Computed values

PET-OMat-S (machine-learned potential) run on orthorhombic AlNbB4 (Pmmm) finished: volume = 9.0 Å3/atom